Simulation summary

Task: estimate the r2SCAN+U result for Mn3O2(BO3) (P2/m, No. 10).
Answer: b-axis electron effective mass 0.14 m0 and electron mass parallel to the a-axis 0.53 m0

Task: estimate the r2SCAN meta-GGA result for MgTi4 (Immm, No. 71).
Answer: smallest titanium–titanium separation d_min 2.77 Å and smallest magnesium–magnesium separation d_min 2.97 Å

Q: What does r2SCAN meta-GGA give for ScZnGaAl (Pmmm, No. 47)?
A: The N_3d(EF) of Sc in states/(eV·Sc atom) is 0.55, the N_3d(EF) of Zn in states/(eV·Zn atom) is 0.011, the N_4s(EF) of Ga in states/(eV·Ga atom) is 0.015, the N_4p(EF) of Ga in states/(eV·Ga atom) is 0.18 and the N_3p(EF) of Al in states/(eV·Al atom) is 0.19.

Q: What does r2SCAN meta-GGA give for Na4RhPu3S8 (R-3m, No. 166)?
A: The E_f is -1.62 eV per atom.

Q: What does r2SCAN meta-GGA give for Y3Mn4Ge4 (Immm, No. 71)?
A: The principal component of the electric field gradient at the manganese site is -2.94 ×10²¹ V/m², the asymmetry parameter of the electric field gradient at Mn is 0.33, the absolute value of the nuclear quadrupole coupling constant of manganese is 23.5 MHz and the highest nuclear quadrupole resonance frequency of manganese is 6.91 MHz.

Task: estimate the r2SCAN meta-GGA result for SrAgAs (P63/mmc, No. 194).
Answer: average volume of strontium atoms by Bader partitioning 19.3 Å3, average volume of silver atoms by Bader partitioning 24.1 Å3 and average volume of arsenic atoms by Bader partitioning 31.3 Å3

Task: estimate the r2SCAN meta-GGA result for NaZnSiO3(OH) (P212121).
Answer: nearest-neighbour bond length d(H–O) 1.01 Å, nearest-neighbour bond length d(Si–O) 1.62 Å, nearest-neighbour bond length d(Zn–O) 1.93 Å and nearest-neighbour bond length d(Na–O) 2.41 Å

Task: estimate the r2SCAN meta-GGA result for La2Ag4ZnAl3 (P-4m2, No. 115).
Answer: elastic constant C11 122 GPa, elastic constant C12 43.8 GPa, elastic constant C13 74.5 GPa, elastic constant C33 94.3 GPa, elastic constant C44 33.3 GPa and elastic constant C66 18.3 GPa

Q: What does r2SCAN+rVV10 give for Ba2AlSnS5 (Cmc21, No. 36)?
A: The 3p-projected electron count per S site in the occupied bands is 5.0 and the centroid of the occupied S 3p PDOS (EF = 0) is -2.98 eV.

Q: What does r2SCAN meta-GGA give for TiNbGaAl (Pmmm, No. 47)?
A: The reflectance at 450 nm is 45 %, the reflectance at 550 nm is 46 %, the reflectance at 633 nm is 52 % and the reflectance at 650 nm is 54 %.

Task: estimate the r2SCAN meta-GGA result for Cu2PtGa (P21/m, No. 11).
Answer: N(EF) including spin-orbit coupling 0.25 per eV per atom

Q: What does HSE06 hybrid DFT give for BiGaTe3 (P21/m, No. 11)?
A: The calculated Eg (direct) is 0.46 eV, the calculated electronic band gap Eg with SOC included is 0.12 eV and the calculated minimum vertical band gap in the presence of SOC is 0.16 eV.

Q: What does r2SCAN+rVV10 give for Ca2SnTe3 (P-3m1, No. 164)?
A: The mh (∥ ab) is 0.49 m0 and the c-axis hole mass mh,c is 0.30 m0.

Task: estimate the r2SCAN+U+rVV10 result for TlMgVBr6 (C2, No. 5).
Answer: V atomic magnetic moment μ(V) 1.86 Bohr magnetons

Task: estimate the r2SCAN+U result for GaCrIrO6 (P42nm, No. 102).
Answer: average volume of gallium atoms by Bader partitioning 6.9 Å3, average volume of chromium atoms by Bader partitioning 7.2 Å3, average volume of iridium atoms by Bader partitioning 10.9 Å3 and average volume of oxygen atoms by Bader partitioning 11.0 Å3

Q: What does r2SCAN meta-GGA give for YCo2B2 (I4/mmm)?
A: The worst-axis ρ0λ is 18.2 ×10⁻¹⁶ Ω m².

Task: estimate the r2SCAN+rVV10 result for RbYNiS3 (P21/m).
Answer: occupied S 3p band centre relative to the VBM -2.48 eV

Q: What does r2SCAN+rVV10 give for Sr5N2S2 (C2/m, No. 12)?
A: The hydrostatic pressure coefficient of the energy gap is 26.7 meV/GPa, the calculated bandgap volume deformation potential αV is -1.40 eV, the calculated direct band gap deformation potential ∂Eg,dir/∂ln V is -1.99 eV and the bulk modulus under hydrostatic loading is 52.6 GPa.

Q: What does r2SCAN+rVV10 give for K4BiNp3S8 (R-3m, No. 166)?
A: The me* is 0.71 m0.

Q: What does r2SCAN+U give for Sr3Cr2ZrO9 (C2, No. 5)?
A: The energy above the convex hull is 32 meV atom⁻¹ and the theoretical density is 5.51 g cm⁻³.

Task: estimate the r2SCAN meta-GGA result for NbRh6In5 (Cmmm, No. 65).
Answer: free-carrier plasma energy without interband screening 3.63 eV, lowest principal unscreened plasma frequency 2.14 eV, energy of the lowest plasmon mode 12.29 eV, solar absorptance of an opaque sample 45 %, T_lum (film thickness 10 nm) 18 % and energy width ΔE of the hyperbolic window 0.06 eV

Q: What does r2SCAN + SOC give for C17H17N3Zn (C2/c)?
A: The SOC-induced valence-band spin splitting is 0.00 meV, the linear spin-splitting coefficient for holes is 0.00 eV Å, the spin-orbit-induced spin splitting in the conduction band is 0.00 meV and the SOC-induced spin-splitting parameter α (conduction band) is 0.00 eV Å.

Q: What does r2SCAN+U give for MgSc2VO6 (P1, No. 1)?
A: The 3d-projected electron count per Sc site in the occupied bands is 1.2, the occupied Sc 3d band centre relative to the VBM is -3.96 eV, the 3d-projected electron count per V site in the occupied bands is 2.9, the occupied V 3d band centre relative to the VBM is -3.58 eV, the 2p-projected electron count per O site in the occupied bands is 5.0 and the occupied O 2p band centre relative to the VBM is -3.46 eV.

Q: What does r2SCAN meta-GGA give for Hf2Se3 (C2/c)?
A: The 5d-projected electron count per Hf site in the occupied bands is 3.0, the 4p-projected electron count per Se site in the occupied bands is 4.5 and the centroid of the occupied Se 4p PDOS (EF = 0) is -4.60 eV.